Simulation summary

crystal & space group & theory & volume [Å^3/atom] \\
\hline
MnFeIr6 & P4/mmm & DFT (r2SCAN) & 13.9 \\